Computed values

Pt3NiO8 (R-3m) by r²SCAN+rVV10 -> average volume per atom 11.3 Å3/atom
Ba<sub>2</sub>IrCuO<sub>6</sub> (I4/m, No. 87) by MACE-MPA-0 (machine-learned potential) -> average volume per atom 14.1 Å3/atom